Computed values

At the PET-OMat-S (machine-learned potential) level, GaAlSc (I4/mmm) shows a lowest optical phonon frequency at Γ (imaginary shown as negative) of 96.24 1/cm. According to LC-ωPBE, Pb2Ag2S3 (C2/m) (on the lattice of Na2Pb2S3) has a lowest optical phonon frequency at Γ (imaginary shown as negative) of -65.05 1/cm. At the HSE level, CoRuHf4 (I422) shows a lowest optical phonon frequency at Γ (imaginary shown as negative) of 63.37 1/cm. According to HSEsol, Al2CuAg (I-4m2) has a lowest optical phonon frequency at Γ (imaginary shown as negative) of 114.8 1/cm.